{"compound": "CaAuGa4", "space_group": "#63", "method": "r2SCAN meta-GGA", "ε2 at 3 eV excluding the intraband (Drude) term": 14, "ε2 at 5 eV excluding the intraband (Drude) term": 4.7}
{"compound": "FePt3", "space_group": "#65", "method": "r2SCAN meta-GGA", "ε2 at 0.5 eV excluding the intraband (Drude) term": 71, "ε2 at 0.75 eV excluding the intraband (Drude) term": 56, "ε2 at 1 eV excluding the intraband (Drude) term": 48, "ε2 at 1.25 eV excluding the intraband (Drude) term": 47, "ε2 at 1.5 eV excluding the intraband (Drude) term": 37, "ε2 at 2 eV excluding the intraband (Drude) term": 25}
{"compound": "Mg5Sn6", "space_group": "#12", "method": "r2SCAN meta-GGA", "ε2 at 0.5 eV excluding the intraband (Drude) term": 55, "ε2 at 0.75 eV excluding the intraband (Drude) term": 32, "ε2 at 1 eV excluding the intraband (Drude) term": 17, "ε2 at 1.25 eV excluding the intraband (Drude) term": 11, "ε2 at 1.5 eV excluding the intraband (Drude) term": 16, "ε2 at 2 eV excluding the intraband (Drude) term": 25}
{"compound": "Sc3Zr2Bi3", "space_group": "#193", "method": "r2SCAN meta-GGA", "ε2 at 0.5 eV excluding the intraband (Drude) term": 37, "ε2 at 0.75 eV excluding the intraband (Drude) term": 28, "ε2 at 1 eV excluding the intraband (Drude) term": 32, "ε2 at 1.25 eV excluding the intraband (Drude) term": 24, "ε2 at 1.5 eV excluding the intraband (Drude) term": 16, "ε2 at 2 eV excluding the intraband (Drude) term": 13}
{"compound": "HfMnPt2", "space_group": "#123", "method": "r2SCAN meta-GGA", "ε2 at 0.5 eV excluding the intraband (Drude) term": 14, "ε2 at 0.75 eV excluding the intraband (Drude) term": 25, "ε2 at 1 eV excluding the intraband (Drude) term": 31, "ε2 at 1.25 eV excluding the intraband (Drude) term": 17, "ε2 at 1.5 eV excluding the intraband (Drude) term": 15, "ε2 at 2 eV excluding the intraband (Drude) term": 17}
{"compound": "Hf2TaRu5Si2", "space_group": "#127", "method": "r2SCAN meta-GGA", "ε2 at 0.5 eV excluding the intraband (Drude) term": 16, "ε2 at 0.75 eV excluding the intraband (Drude) term": 9.0, "ε2 at 1 eV excluding the intraband (Drude) term": 8.1, "ε2 at 1.25 eV excluding the intraband (Drude) term": 11, "ε2 at 1.5 eV excluding the intraband (Drude) term": 13, "ε2 at 2 eV excluding the intraband (Drude) term": 24}
{"compound": "Ca2InSn5", "space_group": "Pbam", "method": "r2SCAN meta-GGA", "ε2 at 0.5 eV excluding the intraband (Drude) term": 129, "ε2 at 0.75 eV excluding the intraband (Drude) term": 90, "ε2 at 1 eV excluding the intraband (Drude) term": 74, "ε2 at 1.25 eV excluding the intraband (Drude) term": 48, "ε2 at 1.5 eV excluding the intraband (Drude) term": 37, "ε2 at 2 eV excluding the intraband (Drude) term": 19}
{"compound": "TiNi5Ga2", "space_group": "#139", "method": "r2SCAN meta-GGA", "ε2 at 0.5 eV excluding the intraband (Drude) term": 29, "ε2 at 0.75 eV excluding the intraband (Drude) term": 46, "ε2 at 1 eV excluding the intraband (Drude) term": 37, "ε2 at 1.25 eV excluding the intraband (Drude) term": 31, "ε2 at 1.5 eV excluding the intraband (Drude) term": 47, "ε2 at 2 eV excluding the intraband (Drude) term": 32}